DFT results

Q: What does r2SCAN give for Y2ZrNiCu2Al3 (Amm2)?
A: The average QTAIM atomic volume of Y is 15.4 Å3, the average QTAIM atomic volume of Zr is 16.1 Å3, the average QTAIM atomic volume of Ni is 25.2 Å3, the average QTAIM atomic volume of Cu is 23.0 Å3 and the average QTAIM atomic volume of Al is 14.3 Å3.

Q: What does r2SCAN give for NaOCN (#160)?
A: The average QTAIM atomic volume of Na is 8.6 Å3, the average QTAIM atomic volume of C is 6.9 Å3, the average QTAIM atomic volume of O is 19.3 Å3 and the average QTAIM atomic volume of N is 20.9 Å3.

Q: What does r²SCAN+rVV10 give for K3LaU2Te6 (C2/m)?
A: The average QTAIM atomic volume of K is 22.4 Å3, the average QTAIM atomic volume of La is 23.8 Å3, the average QTAIM atomic volume of U is 24.8 Å3 and the average QTAIM atomic volume of Te is 51.4 Å3.

Task: estimate the r2SCAN result for AgPd5Ni4 (#123).
Answer: average QTAIM atomic volume of Ni 10.8 Å3, average QTAIM atomic volume of Pd 15.3 Å3 and average QTAIM atomic volume of Ag 15.4 Å3

Task: estimate the r2SCAN result for Ga2FeLa (#63).
Answer: average QTAIM atomic volume of La 23.3 Å3, average QTAIM atomic volume of Fe 16.2 Å3 and average QTAIM atomic volume of Ga 20.9 Å3

Q: What does r2SCAN give for AcPbO2F (#11)?
A: The average QTAIM atomic volume of Pb is 32.2 Å3, the average QTAIM atomic volume of Ac is 23.2 Å3, the average QTAIM atomic volume of O is 16.1 Å3 and the average QTAIM atomic volume of F is 17.7 Å3.

Task: estimate the r2SCAN result for Ta2NbIr (P42/mmc).
Answer: average QTAIM atomic volume of Ta 15.1 Å3, average QTAIM atomic volume of Nb 14.4 Å3 and average QTAIM atomic volume of Ir 23.4 Å3

Q: What does r2SCAN give for Al4CaS7 (#31)?
A: The average QTAIM atomic volume of Ca is 16.1 Å3, the average QTAIM atomic volume of Al is 5.2 Å3 and the average QTAIM atomic volume of S is 34.8 Å3.